Computed values

Q: What does HISS give for a neutral Al monovacancy (V_Al) (2-fold site) in FeAl5 (space group I4/mcm) (24 atoms per supercell)?
A: The mean density of states in a window of roughly ±0.4 eV centred on EF is 0.305 states/eV per atom, the near-EF spin polarization is -19.50 %, the net μ_spin per cell is 7.023 μ_B and the max. atomic spin moment ms is 2.354 μ_B.

Task: estimate the AM05 result for a Pt-on-Ru substitution (Pt_Ru) (site 5 of 8) in Ru4IrNi2 (space group P3m1) (dopant: Pt, 12.5%).
Answer: mean density of states in a window of roughly ±0.4 eV centred on EF 1.237 states/eV per atom

Q: What does rev-vdW-DF2 give for a (11-20) slab of LaPtPdIn (space group R3m) (4.6 Å thick film)?
A: The work function Φ is 4.0 eV.

Q: What does PBEsol+DMFT give for a neutral Pt antisite on the Sn site (Pt_Sn) in CoPt9Sn2 (space group P4/mmm) (24 atoms per supercell) (remark: not the ground state)?
A: The maximum long-time d-shell magnetic moment in the paramagnetic phase is 1.849 μ_B and the largest instantaneous d-shell magnetic moment is 2.014 μ_B.

Task: estimate the DFT-PBEsol result for ordered Zr0.5Ti0.5O2 (space group Cm).
Answer: cell volume per atom 13 Å³ per atom

Q: What does DFT-PBEsol give for a (010) slab of ordered Mg0.5Cd0.5S (space group Cm) (8.1 Å thick film)?
A: The ionization energy is 6.3 eV.

Task: estimate the DFT-r2SCAN result for a (001) slab of Ag4Cu3 (space group C2/m) (7.5 Å thick film).
Answer: calculated band-gap energy 0.0 eV

Q: What does MS-B86bl give for a vanadium-on-Mo substitution in MoAl5 (space group P6322) (site fraction 1/6) (remark: doubtful: it includes the strain energy of another functional's geometry)?
A: The ΔE_sub is 0.5 eV.

Task: estimate the DFT-r2SCAN result for the (100) surface of Au4In2SnSb (space group I4/mmm) (11.2 Å film) (remark: doubtful).
Answer: mean density of states in a window of roughly ±0.2 eV centred on EF 0.427 states/eV per atom

Task: estimate the DFT-r2SCAN result for an Au-on-Ni substitution (Au_Ni) (6-fold site) in ZrNiAl (space group P-62m) (dopant: Au, 16.7%).
Answer: lattice parameter along the a axis 6.639 Å, unit-cell parameter c 3.840 Å, average bond length at the dopant site (6 nearest neighbors) 2.604 Å and relative change in mean atomic volume 2.929 %

Task: estimate the BEEF-vdW result for Zn substituting for In in In2Ga3As4Sb (space group F222) (1 in 6).
Answer: ΔE_sub -0.1 eV

Task: estimate the DFT-HSE06 result for the (101) surface of Mo5Ir4Ni (space group P4/mmm) (10.8 Å film).
Answer: mean density of states in a window of roughly ±0.2 eV centred on EF 0.580 states/eV per atom

Q: What does HSE03 give for a (110) slab of Y4Au5In (space group P4/mmm) (5.0 Å thick film) (remark: doubtful: it includes the strain energy of another functional's geometry)?
A: The surface energy per unit area is 0.9 J m⁻².

Task: estimate the DFT-HSE06 result for Ca3Ag2AuPSb2 (space group Amm2) (remark: doubtful: it includes the strain energy of another functional's geometry).
Answer: enthalpy of mixing ΔH_mix from the P-62m end members Ca3Ag3PSb2 and Ca3Au3PSb2 -2.219 meV atom⁻¹

Q: What does rVV10 give for a sheet of ZrF4 (space group Ccce) (1 layer)?
A: The cleaving energy is 0.3 J m⁻².

Q: What does DFT-r2SCAN give for the (001) surface of BaTeSe2 (space group C2/c) (10.8 Å film)?
A: The surface energy per unit area is 0.2 J m⁻².

Task: estimate the DFT (LDA) result for Si substituting for Sb in Ti2Ni9Sb (space group P4/mmm) (1 in 4).
Answer: mean density of states in a window of roughly ±0.4 eV centred on EF 0.458 states/eV per atom

Task: estimate the DFT-r2SCAN result for Zr substituting for Au in TiAu2 (space group I4/mmm) (1 in 18).
Answer: mean density of states in a window of roughly ±0.4 eV centred on EF 0.582 states/eV per atom, near-EF spin polarization 21.13 %, net μ_spin per cell 7.962 μ_B and max. atomic spin moment ms 0.980 μ_B

Task: estimate the rVV10 result for AuF2 (space group Cmce).
Answer: compression modulus 44 GPa

Task: estimate the BEEF-vdW result for a Sb-on-Ge substitution (Sb_Ge) in Ti5Ge3 (space group P-31m) (site fraction 1/18).
Answer: mean density of states in a window of roughly ±0.4 eV centred on EF 0.818 states/eV per atom

Task: estimate the DFT-PBEsol result for AuNi5Se8 (space group I-4m2).
Answer: mean density of states in a window of roughly ±0.4 eV centred on EF 0.615 states/eV per atom

Q: What does DFT-PBEsol give for a Si-on-Al substitution (Si_Al) (7-fold site) in Mg3Ag2Al7 (space group R-3m) (site fraction 1/28) (remark: doubtful)?
A: The mean density of states in a window of roughly ±0.4 eV centred on EF is 0.341 states/eV per atom.

Q: What does DFT-PBEsol give for a (101) slab of Zr2Ir (space group I4/mcm) (10.6 Å thick film)?
A: The surface energy per unit area is 2.0 J m⁻².

Q: What does r2SCAN+D4+SOC give for an isolated sheet of CuBi (space group Pmma) (1L nanosheet)?
A: The ΔHf is 0.2 eV atom⁻¹.

Task: estimate the DFT-HSE06 result for SnGe6 (space group R-3m).
Answer: mean density of states in a window of roughly ±0.4 eV centred on EF 0.026 states/eV per atom

Q: What does DFT-PBEsol give for a neutral P monovacancy (V_P) (site 3 of 3) in GaAl5P3As3 (space group Pmm2) (24-atom supercell, elemental reference states)?
A: The ΔEf is 3.3 eV.

Task: estimate the vdW-DF2 result for a (100) slab of NiCu2Al (space group I4/mmm) (5.3 Å thick film) (remark: doubtful: it includes the strain energy of another functional's geometry).
Answer: surface energy per unit area 1.2 J m⁻²

Q: What does DFT-PBEsol give for a thin (001)-oriented layer of VMo11 (roughly 13 Å in thickness, corresponding to a {110} face of the cubic parent)?
A: The mean density of states in a window of roughly ±0.2 eV centred on EF is 0.714 states/eV per atom.

Task: estimate the HISS result for a W-on-Ta substitution (W_Ta) (site 3 of 3) in Ta5CN4 (space group P-6m2) (dopant: W, 20%).
Answer: mean density of states in a window of roughly ±0.4 eV centred on EF 0.184 states/eV per atom

Task: estimate the DFT-HSE06 result for a neutral Sr vacancy (14-fold site) in Sr3CaZn2 (space group P4/mmm) (24-atom cell, from the pure elements) (remark: doubtful: it includes the strain energy of another functional's geometry).
Answer: ΔEf 2.0 eV

Task: estimate the MACE-MPA-0 (machine-learned potential) result for a (001) slab of ordered Ge0.5Si0.5O2 (space group P-421m) (5.6 Å thick film).
Answer: surface energy per unit area 0.7 J m⁻²

Q: What does DFT-r2SCAN give for a (010) slab of Mg2TaN3 (space group C2/m) (9.2 Å thick film)?
A: The ionization energy is 4.7 eV.